ScSbIn₂O₆ (R3, No. 146), 1/1 SL / PBEsol0 / calculated band gap: 3.72 eV
Al₂Cu₃NiHf₂ (P3m1, No. 156) / SCAN / calculated band gap: 0.00 eV